First-principles data

Compound & Symmetry & Case & Method & Minimum interatomic distance r$_{min}$ for Ti-Ti pairs [Å] & Closest Ti···Si contact [Å] & Minimum interatomic distance r$_{min}$ for Si-Si pairs [Å] \\
\hline
TiSi2 & Cmcm & randomly placed Ti vacancies, 6.1 per 100 lattice sites, or 18% of the Ti sites & DFT (PBEsol) & 3.12 & 2.49 & 2.33 \\